Calculated properties

* hexagonal SrMgZn4 (P6/mmm): DFT (r2SCAN) D_calc 5.033 g/cm3, mean NN distance 2.741 Å, a-axis lattice constant 4.384 Å, c-axis lattice parameter 7.402 Å, mean Zn-site bond distance (CN = 10) 2.929 Å
* orthorhombic RhAuAg4 (Pmmm): hybrid DFT (HSE06) theoretical E_gap 0.0 eV
* MgNiO2 (Pmmm): hybrid DFT (HSE06) volume 9 A^3/atom
* tetragonal SrHg2In2 (I4/mmm): MS-PBEl volume 27 A^3/atom
* cubic TiRu6Rh (Fm-3m): PET-OMat-S (machine-learned potential) (remark: without LO-TO splitting) highest-frequency Γ mode without LO–TO splitting 225 cm⁻¹
* monoclinic PbCd3Zn2Se6 (Cm): hybrid DFT (HSE06) conduction-band effective mass 0.29 m₀
* orthorhombic SrAgAsO4 (Cmcm): MACE-MPA-0+D3(BJ) (machine-learned potential) (remark: without LO-TO splitting) highest-frequency Γ mode without LO–TO splitting 790 cm⁻¹
* B1 scandium monosulphide: PET-OMAD-S (machine-learned potential) Poisson's ratio (Hill) 0.266, vL (polycrystal) 6.976 km s⁻¹, shear sound speed (polycrystalline) 3.941 km s⁻¹, ΘD (elastic) 507.3 K